According to DFT-HSE06, YInS2 [R3m] has a clamped-ion dielectric permittivity ε(∞) of 7.53, a real part of the refractive index of 2.74, a birefringence of 0.168, a normal-incidence reflectivity from ε∞ of 0.217 and an electronic polarizability αe of 16.7 Å³ per formula unit.

At the r²SCAN+rVV10 level, BaGeSe2 [Pmc21] (T = 300 K) shows a third-order anharmonic force in classically sampled thermal configurations as a percent of the harmonic force of 21, a percentage of the inverse lifetime of heat-carrying phonons due to four-phonon collisions of 5 and a 100 × κC/(κP + κC) of 5.

According to r²SCAN+U and PBEsol+U, In3VO6 [R-3] has a frequency of the strongest IR mode of 399 1/cm, an integrated intensity of the strongest infrared absorption band of 1760 km/mol, an IR intensity summed over all modes of 7390 km/mol and a highest polar LO phonon frequency of 636 1/cm.

According to r²SCAN+SOC, conduction-band electrons in Sr7W4O19 [C2/m] has a Seebeck coefficient at 900 K and a carrier concentration of 1e+18 cm⁻³ of -738 μV/K, a Seebeck coefficient at 900 K and a carrier concentration of 1e+19 cm⁻³ of -540 μV/K, a Seebeck coefficient at 900 K and a carrier concentration of 1e+20 cm⁻³ of -341 μV/K and a Seebeck coefficient at 900 K and a carrier concentration of 1e+21 cm⁻³ of -139 μV/K.

According to DFT-r2SCAN, BaSi4O9 [P-6c2] has an effective e33 along the optimum direction of 0.00 C/m², a largest longitudinal piezoelectric modulus d of 0.0 pC/N, a maximum piezoelectric strain constant in shear of 0.0 pC/N, a hydrostatic piezoelectric strain coefficient (magnitude) of 0.0 pC/N, a maximum longitudinal piezoelectric voltage coefficient of 0.4 mV m/N and a max. coupling kt² of 0.0 %.

At the r²SCAN and r²SCAN+rVV10 level, MgAl2Te2Se2 [C2] shows a highest linear electro-optical (Pockels) coefficient of 2.62 pm/V, a maximum n³r of 35.6 pm/V and a max. EO figure of merit n³r/εr (εr parallel to the field) of 4.46 pm/V.

At the r²SCAN+U level, MgMn2(BO3)2 [R-3] shows an rms thermal displacement of Mg atoms parallel to c at 298 K of 0.073 Å, an rms vibrational amplitude of magnesium in a direction perpendicular to c at 298 K of 0.076 Å, an rms thermal displacement of Mn atoms parallel to c at 298 K of 0.094 Å, an rms vibrational amplitude of manganese in a direction perpendicular to c at 298 K of 0.080 Å, an rms thermal displacement of B atoms parallel to c at 298 K of 0.082 Å and an rms vibrational amplitude of boron in a direction perpendicular to c at 298 K of 0.069 Å.

According to DFT-r2SCAN, ZnP [P-1] has a Zn RMS displacement per axis at 298 K of 0.123 Å and a P RMS displacement per axis at 298 K of 0.101 Å.